DFT results

tetragonal Ti2MnGa (P4/mmm, No. 123)
functional: DFT (r2SCAN)
volume: 16 Å³ per atom

tetragonal Ba8Sb5Te (I-4, No. 82)
functional: r²SCAN+rVV10
volume: 41 Å³ per atom

cubic Fr2RuCl6 (Fm-3m, No. 225)
functional: r²SCAN+rVV10
volume: 30 Å³ per atom

BiSc(PO4)2 (P-3m1)
functional: DFT (r2SCAN)
volume: 13 Å³ per atom

Ca2InRuO6 (P21/c)
functional: DFT (r2SCAN)
volume: 12 Å³ per atom

monoclinic Cs2VSe2S (C2/m, No. 12)
functional: r²SCAN+rVV10
volume: 35 Å³ per atom

cubic EuMgCdTl (F-43m, No. 216)
functional: DFT (r2SCAN)
volume: 26 Å³ per atom

monoclinic Na2Al2ZrS6 (C2/m, No. 12)
functional: DFT (r2SCAN)
volume: 20 Å³ per atom

tetragonal ZrNb4Ir5 (P4/mmm, No. 123)
functional: DFT (r2SCAN)
volume: 16 Å³ per atom

orthorhombic HfCo2Sn2 (Pmmn, No. 59)
functional: DFT (r2SCAN)
volume: 17 Å³ per atom

trigonal Ca10(PO4)6S (P-3, No. 147)
functional: DFT (r2SCAN)
volume: 13 Å³ per atom

Ca2Au4Al3Ge (P-4m2)
functional: DFT (r2SCAN)
volume: 20 Å³ per atom